{"compound": "HfMo3N4", "space_group": "P2/m", "system": "-1% equibiaxial strain in (001)", "method": "PBE", "lattice parameter a [angstrom]": 4.952, "b lattice parameter [angstrom]": 2.897, "c-axis lattice parameter [angstrom]": 5.776, "ρ_calc [g cm⁻³]": 10.47, "⟨dNN⟩ [angstrom]": 2.186, "shortest center-to-vertex distance in the Mo coordination polyhedron [angstrom]": 2.166}